At the r2SCAN level, MgO2 in Pa-3 shows a ρ of 3.31 g/cm³, a decomposition energy (negative if stable) of 121 meV atom⁻¹ and an E_coh of 4.33 eV atom⁻¹. When it is measured, the density is 3.3 g/cm³ and the cohesive energy is 303.6 kcal/mol (single crystal, atomization enthalpy at 298.15 K).
At the r2SCAN level, SrTiRh in P4/nmm shows a cell volume per atom of 26.4 Å³ per atom.
At the r2SCAN-D4 level, Cd(bipyridine)[Pt(CN)4] shows a binding energy of SO2 of 62.3 kJ mol⁻¹, a binding energy of N2O of 28.8 kJ mol⁻¹, a ρ of 1.35 g/cm³ and a pore limiting diameter of 4.2 Å.
According to r2SCAN+U, scaled to measurement, CdP2O6 in I-4 (ion: Mn2+) has a Mn²⁺ luminescence energy from r2SCAN+U of 2.46 eV.
At the DFT code (r2SCAN) level, CuAlO2, doped with 10^20.1 cm⁻³ Mg, grown at 650 °C with anion share 1 and copper share 0.5 and 10^−2 bar of hydrogen, annealed at 500 °C (remark: hydrogen from H2 or its compound with the anion, whichever gives it the lower chemical potential) shows a log₁₀ of the valence-band hole concentration in cm⁻³ of 18.18, a log10 of the solubility limit in cm⁻³ of 21.29 and a supersaturation of the dopant of -0.422 eV.
At the r2SCAN level, TiV2B6 in P6/mmm shows a ρ of 4.95 g/cm³, a decomposition energy (negative if stable) of 6 meV atom⁻¹, an E_coh of 6.57 eV atom⁻¹ and a DOS at EF of 0.32 per eV per atom.
According to r2SCAN+rVV10, ScTiPt2 in Fm-3m has a magnetic moment per atom of 0.00 μ_B/atom.
At the r2SCAN level, HfO2: the (−111) surface of monoclinic HfO2 with 1 N and 3 H added, and 2 O removed, structure 37db09 shows an energy change from the start of -1.90 eV.
According to VASP (PBE) with the Peierls-Nabarro model, W–16Mo–4Re strained −0.5% glide, +1% normal has a modulus of elasticity in shear of 150 GPa, a tetragonal shear modulus C′ of 161 GPa and a Peierls stress σP of 4.21 GPa.
At the PBEsol level, MgCoAs in Pnma (remark: the magnetic order is undecided) shows a magnetic moment per atom of 0.00 μ_B/atom.
According to r2SCAN, the (001) surface of MgPt2Au in P4/nmm has a work function of 5.32 eV.
According to r2SCAN, K2CdGeO4 in I-4 has a ρ of 4.10 g/cm³, a decomposition energy (negative if stable) of 1 meV atom⁻¹ and an E_coh of 4.01 eV atom⁻¹.
At the the study of a defect in DD-RSH-CAM (on r2SCAN's structures) level, H in an interstitial position in Rb2Li3GaO4 in Ibam shows an interstitial H donor level below the CBM (DD-RSH-CAM) of 1.69 eV, a defect acceptor level above the VBM (DD-RSH-CAM) of 5.81 eV and a deepest defect level from the nearest band edge (DD-RSH-CAM) of 1.69 eV.
At the r2SCAN level, DyAl2Si2 in P-3m1 (remark: 4f levels left out) shows a theoretical Eg of 0.00 eV.
At the r2SCAN+rVV10 level, Sr2O(O2) in C2/m shows a formation energy from the elements of -2.48 eV atom⁻¹.
At the r2SCAN level, BaCu5S4 in Cm shows a formation energy from the elements of -0.67 eV atom⁻¹.